## Al2Pt7CaBa2 (R-3m, no. 166)
r²SCAN results
worst-axis resistivity scaling figure of merit ρ_0 × λ: 32.7 ×10⁻¹⁶ Ω m²

## YTi2Nb (P4/mmm)
r²SCAN results
worst-axis resistivity scaling figure of merit ρ_0 × λ: 14.6 ×10⁻¹⁶ Ω m²

## Ti2VB4 (Immm)
r²SCAN results
worst-axis resistivity scaling figure of merit ρ_0 × λ: 17.9 ×10⁻¹⁶ Ω m²

## Cr3Se2S2 (C2/m, no. 12)
r²SCAN results
worst-axis resistivity scaling figure of merit ρ_0 × λ: 83.9 ×10⁻¹⁶ Ω m²
degree of spin polarization of the current: 100 %